Q: What does r2SCAN meta-GGA give for Mo substituting for Ti (site 1 of 6) in Ti2CN (space group P3m1) (1 in 24) (remark: doubtful)?
A: The substitution energy is 2.65 eV.

Task: estimate the HSE06 hybrid DFT result for MgRh₄In₃ (space group I4/mmm, #139).
Answer: formation energy -0.74 eV/atom

Task: estimate the PET-OMat-S (machine-learned potential) result for MgZrAl (space group P-62m, #189).
Answer: shear modulus (Hill average) 54.25 GPa, Young's modulus (Hill average) 133.1 GPa, elastic constant C11 149.0 GPa, elastic constant C12 37.53 GPa, elastic constant C13 61.23 GPa and elastic constant C33 112.7 GPa

Q: What does r2SCAN meta-GGA give for phosphorus substituting for oxygen (site 1 of 3) in Al₂O₃ (space group P2₁/c, #14) (4.17% P doping)?
A: The lattice constant a is 3.162 Å, the lattice constant b is 12.44 Å, the lattice constant c is 5.250 Å, the mean distance from the doped site to its 3 nearest neighbours is 2.385 Å and the change in volume per atom is 4.125 %.